Calculated properties

orthorhombic La2TiO5 was studied in G0W0@r²SCAN, with spin-orbit coupling where it matters, at 300 K, where its n-type DOS effective mass m_d* at the G₀W₀ level equals 4.88 m0.
Tb2RhAl3 (space group R-3m) was studied in DFT-r2SCAN, where its electrical resistivity of a square nanowire 8 nm wide at 300 K (r2SCAN) equals 41.1 μΩ cm.
RbKP3 (space group Fmmm) was studied in Boltzmann equation in r²SCAN, where its r2SCAN Boltzmann-equation mean phonon linewidth relative to frequency at 300 K equals 26.62 %.
K2HgSe2 (space group I4/mmm) was studied in DFT-HSE06, where its volume equals 38.9 A^3/atom.
AsS2 (space group P2_1) was studied in G0W0 with spin-orbit coupling, where its calculated band gap E_g equals 2.36 eV.
Within DFT-r2SCAN, CuHgS2 (space group I-42d) is found to have a density ρ of 6.46 g/cm³, a ΔE vs. competing phases of 57 meV atom⁻¹, a cohesive energy of the solid of 2.78 eV/atom and a total DOS at the Fermi energy of 0.70 per eV per atom.
BiGeSbO6 (space group P312) was studied in DFT-r2SCAN, where its density ρ equals 7.23 g/cm³, its ΔE vs. competing phases equals 4 meV atom⁻¹ and its cohesive energy of the solid equals 4.47 eV/atom.
Y3InS6 (space group Cmc2_1) was studied in Boltzmann equation in r²SCAN, where its fractional contribution of intermode tunnelling to κ_ph at T = 300 K from the phonon Boltzmann equation in r2SCAN equals 8.44 %, its highest-to-lowest directional ratio of lattice thermal conductivity κ_l at 300 K obtained by solving the BTE with r2SCAN force constants equals 1.52, its lowest directional κ_L at 300 K (r2SCAN) equals 2.21 W m-1 K-1, its r2SCAN Boltzmann-equation mean phonon linewidth relative to frequency at 300 K equals 1.68 % and its lattice thermal conductivity (κ_xx + κ_yy + κ_zz)/3 at 300 K (r2SCAN, BTE) equals 2.85 W m-1 K-1.
TiW (space group Cmmm) was studied in DFT-r2SCAN, where its width of the energy window where the principal components of Re ε differ in sign equals 0.00 eV, its C* (CIE L*C*h) equals 6, its lightness L* equals 77.2, its color coordinate a* equals 4, its colour coordinate b* equals 4 and its minimum plasma energy over polarizations equals 6.57 eV.
Sr2La2O5 (space group Cmce) was studied in DFT-PBEsol, where its volume equals 15.5 A^3/atom.
RbNaTa2O6 (space group P4/mmm) was studied in PBEsol, with the gap widened to HSE06's, where its ion-clamped dielectric constant (E_g increased to the HSE06 value) equals 4.6 and its ε_static (E_g widened to the HSE06 value) equals 357.9.
Within r²SCAN+rVV10, WSeCl3 (space group C2/m) is found to have a cutoff MFP giving half of the total lattice thermal conductivity at 300 K by the BTE with the r2SCAN meta-GGA of 30.8 nm and a 4-phonon to total scattering rate ratio for heat-carrying modes (phonon BTE, r2SCAN, 300 K) of 11.6 %.
SrPdPtAs2 (space group P2_1/c) was studied in r²SCAN+rVV10, where its net spin moment equals 0.00 μB/atom.
RbCrV2O7 (space group P2/c) was studied in r²SCAN+U, where its modulus of elasticity in shear equals 44 GPa and its E equals 109 GPa.
Sr2Pd7ZnP3 (space group I-4m2) was studied in DFT-r2SCAN, where its density ρ equals 7.88 g/cm³, its ΔE vs. competing phases equals 15 meV atom⁻¹, its cohesive energy of the solid equals 4.19 eV/atom and its total DOS at the Fermi energy equals 0.39 per eV per atom.
Within strained cells' levels (r²SCAN, without spin-orbit coupling), Ba3AsP2 (space group P-62m) is found to have an electron deformation potential of 3.1 eV.
CaIr2O6 (space group P-31m) was studied in DFT-r2SCAN, where its density ρ equals 7.46 g/cm³, its ΔE vs. competing phases equals 15 meV atom⁻¹ and its cohesive energy of the solid equals 5.11 eV/atom.
Within DFT-r2SCAN, the (111) surface of ZrCu5 (space group F-43m) is found to have a surface formation energy of 1.75 J/m^2.
Within r²SCAN+rVV10, the (010) surface of NaAsS2 (space group P2_1/c) is found to have an ionization potential of 5.52 eV.
NdBrF2 (space group R-3m) was studied in DFT-HSE06 (remark: 4f levels left out), where its calculated band gap E_g equals 6.24 eV.
Within DFT-r2SCAN, Tb4Fe29Si5 (space group C2/m) (remark: 4f moments left out) is found to have a net spin moment of 1.82 μB/atom.
Within DFT-r2SCAN, the (102) surface of Sc3GaS (space group Pnma) is found to have an E_vac − E_F of 3.72 eV.
Within DFT-r2SCAN, Sr2HoMoO6 (space group P21/c) is found to have a density ρ of 6.41 g/cm³ and a ΔE vs. competing phases of 3 meV atom⁻¹.
Within r²SCAN+rVV10, Bi6IO12 (space group R-3) is found to have a modulus of elasticity in shear of 27 GPa and an E of 72 GPa.
Within r²SCAN+U, Cu5(SeO3)4Cl2 (space group P2_1/c) is found to have an incompressibility of 39 GPa.
The (010) surface of MoCr3 (space group Cmcm) (spin-paired calculation) was studied in DFT (LDA), where its E_vac − E_F equals 4.95 eV.
NdNiGe2 (space group Cmcm) was studied in DFT-r2SCAN, where its formation energy per atom equals -0.79 eV/atom.
Within Meep, on r²SCAN, MgNi4Pt (space group F-43m) is found to have a 365 nm extinction ratio as a wire-grid polarizer of 27.3 dB and a pass-axis transmittance of the wire grid at 365 nm of 69 %.
Within DFT-PBEsol, Zr2SeS2 (space group C2/m) is found to have a density ρ of 5.26 g/cm³, a ΔE vs. competing phases of 8 meV atom⁻¹ and a total DOS at the Fermi energy of 0.43 per eV per atom.
Within DFT-r2SCAN, the (311) surface of Hf2MnIr (space group Fm-3m) (spin-paired calculation) is found to have a surface formation energy of 2.71 J/m^2.
Within DFT-r2SCAN, CsGa3(SeO3)2F6 (space group P63mc) is found to have a high-frequency dielectric constant ε_∞ (r2SCAN) of 2.67.
Within r²SCAN, for the best-conducting or the mean polarisation, V5Ge (space group P42/mmc) (wavelength: 633, thickness: 10) (remark: above a zero of ε1 at 0.71 eV that is too damped to count) is found to have a ħω_p of the lowest plasmon (most conductive polarisation or polarisation average) of 20.97 eV.